Simulation summary

Calculations on a wurtzite Al0.67Sc0.33N(0001) capacitor with Ru(0001) electrodes under short-circuit boundary conditions (8 cation planes thick, ordered alloy with zigzag chains of the rarer cation, hcp Ru strained to fit the film, abrupt single-domain model, with 1/3 N added for each outermost cation at its top interface, polarized away from the top interface, at the interface that the polarization points toward) with r2SCAN+rVV10 (remark: not checked against measurements) yield an areal density of contacts from the film's Al to the electrode's Ru of 15.7 per nm², a shortest length of contacts from the film's Al to the electrode's Ru of 2.61 Å, a mean length of contacts from the film's Al to the electrode's Ru of 2.87 Å, an areal density of contacts from the film's Sc to the electrode's Ru of 14.5 per nm², a shortest length of contacts from the film's Sc to the electrode's Ru of 2.76 Å and a mean length of contacts from the film's Sc to the electrode's Ru of 3.25 Å.

Calculations on a C interstitial (C_i) in TaB2 in P6/mmm, No. 191 (alternative low-energy site, C coordinated by 2 B, 1.03 Å from the nearest ideal B position) with r2SCAN (remark: the real crystal is probably full of vacancies, unlike this ideal one) yield a vibrational energy ħω of C in the fixed host (lowest of three modes) of 93 meV, a vibrational energy ħω of C in the fixed host (middle of three modes) of 101 meV and a vibrational energy ħω of C in the fixed host (highest of three modes) of 118 meV.

With DD-RSH-CAM, we obtain for a substitutional Mn impurity at the Al site (MnAl) in In3AlAs4 in P-43m, No. 215 (alloy with ordered site occupancies) (remark: this charge state isn't settled) a distance from the Mn atom to its nearest neighbour, As (charge -1) of 2.57 Å and a displacement of the Mn atom from the lattice site (charge -1) of 0.00 Å.

With DD-RSH-CAM, we obtain for Bi on Al's site in Al4Sb3As in P-43m (an ordered alloy) (remark: spin-orbit coupling matters here, and is left out) a transition level above valence band (+1/0) of 0.63 eV and a transition level below conduction band (+1/0) of 0.84 eV.

With G0W0@ωB97X-D3(BJ)//ωB97X-D3(BJ), we obtain for gaseous PPhCl2 (name: dichloro(phenyl)phosphine) (remark: not checked against measurements) a binding energy of occupied level 16 (counted from the highest, with levels of like energy grouped) of 20.1 eV, a binding energy of occupied level 17 (counted from the highest, with levels of like energy grouped) of 20.5 eV, a binding energy of occupied level 18 (counted from the highest, with levels of like energy grouped) of 24.0 eV, a binding energy of occupied level 19 (counted from the highest, with levels of like energy grouped) of 25.0 eV, a binding energy of occupied level 20 (counted from the highest, with levels of like energy grouped) of 26.3 eV and a binding energy of occupied level 21 (counted from the highest, with levels of like energy grouped) of 26.9 eV.

Calculations on a substitutional Nb impurity at the Mg site (NbMg) in Mg3CdTe4 in P-43m, No. 215 (alloy with ordered site occupancies) with DD-RSH-CAM yield an emission width at 300 K (hole capture at charge 0) of 0.31 eV.

With PBEsol on r2SCAN+rVV10 geometries, we obtain for Ca-doped SrTiO3 perovskite (4 Ca replacing Sr per 8 f.u.) (one special quasirandom structure, (111) film biaxially strained by +2%, space group P1, pseudocubic a ≤ b ≤ c) (remark: not checked against measurements) a mean Born effective charge of Sr along a of 2.48 e, a mean Born effective charge of Sr along b of 2.55 e, a mean Born effective charge of Sr along c of 2.65 e, a mean Born effective charge of Ca along a of 2.57 e, a mean Born effective charge of Ca along b of 2.53 e and a mean Born effective charge of Ca along c of 2.49 e.

Calculations on a Ge(100)-(2×1) slab with one H per dimer atom, after 0.8 HCl molecules per nm² are adsorbed (1.28 nm² surface cell) with HSE06//r2SCAN+rVV10 (remark: a rebuilt layer, which a real surface needn't reach; r2SCAN+rVV10 missed its lab check on level shifts) yield a highest occupied level of the slab's upper half (relative to vacuum) of -5.42 eV and a lowest unoccupied level of the slab's upper half (relative to vacuum) of -3.51 eV.

With DD-r2SCAN, we obtain for the H–vacancy complex (H_i–Va_Ga) in β-Ga2O3 (4-fold O-coordinated Ga site, mean distance 1.84 Å, total magnetic moment 1 μB for q = -1 and 0 μB for q = -2, metastable configuration for q = -2) (remark: the host also self-traps holes; such values missed their lab check) an emission width at 0 K (hole capture at charge -2) of 0.59 eV.

Calculations on C interstitial near the nitrided SiO2–4H-SiC(11-20) interface (interface 2, 0.9 Å deep in a-SiO2, charge +2 bonded to 1 N, charge -2 bonded to 1 H + 1 O + 2 Si) with HSE06 (remark: one site in one model; the defect moves or rebonds away from this site; this method missed its lab check; includes rebonding) yield a vertical level above valence band of 4H-SiC (charge 0 to -1) of 3.58 eV, a relaxation energy after the vertical transition (charge 0 to -1) of 0.66 eV, a vertical level above valence band of 4H-SiC (charge -1 to 0) of 1.54 eV, a relaxation energy after the vertical transition (charge -1 to 0) of 1.38 eV and a mass-weighted displacement ΔQ between the charge states (0/-1) of 18.7 amu^½ Å.

Calculations on a regular Si-O bond near the interface of HfO2/SiO2 on Si0.75Ge0.25(001) strained to Si (1.7 Å into the amorphous SiO2 from interface 1, the upper (001) face of Si0.75Ge0.25 against SiO2, total charge 0, reaction: among the atoms of Si-O + H2, a step that breaks Hf-H and H-H and forms O-H and Si-H) with RPBE + transition-state theory with a kT/h prefactor (remark: one path at one site in one model; a more direct path may be much lower; not checked against measurements) yield a log10 of the zero-point-corrected forward rate per second (at 125 °C) of -24.0, a log10 of the zero-point-corrected forward rate per second (at 400 °C) of -8.7, a log10 of the zero-point-corrected reverse rate per second (at 125 °C) of 3.5 and a log10 of the zero-point-corrected reverse rate per second (at 400 °C) of 7.5.

Calculations on NF3 adsorbate on a clean MgO(100) substrate (associative (non-dissociative) adsorption at 0.71 nm⁻²) with HSE06-D3//r2SCAN+rVV10 (remark: not checked against measurements; at best metastable, as a reacted form is lower in r2SCAN+rVV10) yield an adsorption energy (negative if bound) of -0.29 eV.

Calculations on an O atom (bonded to 1 In and 2 Ga; 2.66 Å from the defect) at an O vacancy (charge +2; the missing O was bonded to 3 Ga; nearest metals Ga at 1.8 Å, Ga at 2.1 Å, Ga at 2.8 Å, In at 3.1 Å and Ga at 3.5 Å) in amorphous In-Ga oxide (In:Ga = 1:2) with LAK on r2SCAN geometries (remark: such values missed their lab check; a learned potential made the glass) yield a quadrupole coupling C_Q of ¹⁷O of -6.28 MHz.

With HSE06 on r2SCAN geometries, we obtain for C_i at the mixed-type threading dislocation (b = a+c) in AlN in P6_3mc, No. 186 (b = 1/3⟨11-23⟩, line direction [0001], slip plane (1-100), lowest-energy core found, one defect every 10.0 Å along the line) (remark: the same calculation in r2SCAN missed its lab check in Si; may not be converged with the cell's size) a binding energy to the dislocation (positive if they attract, charge 0) of 4.86 eV, a binding energy to the dislocation (positive if they attract, charge +2) of 5.58 eV, a binding energy to the dislocation (positive if they attract, charge -1) of 5.38 eV and a binding energy to the dislocation (positive if they attract, charge -2) of 6.05 eV.

With ωB97M-V//r2SCAN+rVV10, we obtain for the reaction C2H5* + H* → C2H6(g) (recombinative desorption) at two top atoms that face each other across a trough (Ga-C2H5 and N-H) on otherwise uncovered (10-10) surface of GaN (1.32 nm² surface cell) (remark: r2SCAN+rVV10 missed its lab check on barriers) an activation barrier (from the start of the path) of 1.69 eV and a reverse barrier (from the adsorbed products) of 0.88 eV.

Calculations on the reaction Rh(acac)(CO)2(g) + 9/2 chd(g) → Rh(s) + 9/2 C6H6(g) + 4 CO(g) + 2 H2(g) + 3 CH4(g) (acac: acetylacetonate, chd: 1,3-cyclohexadiene) with rev-vdW-DF2 (remark: this method missed its lab check, putting depositions too far uphill) yield an electronic reaction energy of 0.43 eV, a reaction free energy with each gas at 1 bar (200 °C) of -5.50 eV, a reaction free energy with each gas at 1 bar (300 °C) of -6.55 eV and a reaction free energy with each gas at 1 bar (400 °C) of -7.60 eV.